Formula, Space group, System, Functional, Remark, Energy of substitution [eV]
Mg₃Cd₄Se₂Te₅, "P1, No. 1", "mercury atom occupying a cadmium lattice site (HgCd) (site 1 of 4), 1 out of 8", PET-OMat-S+D3(BJ) (machine-learned potential), -, 0.58
La₂Rh₄AgSn₃, "C222, No. 21", "lead atom occupying a tin lattice site (PbSn) (8-fold site), 1 out of 9", r2SCAN+SOC, doubtful: it includes the strain energy of another functional's geometry, 0.56
YCo₂SiP, "I4mm, No. 107", "sulfur atom occupying a phosphorus lattice site (SP), 1 out of 5", DFT-PBEsol, -, 0.55
Hf₄SiP, "P4/mcc, No. 124", "zirconium atom occupying a hafnium lattice site (ZrHf), 1 out of 16", DFT-r2SCAN, -, -0.10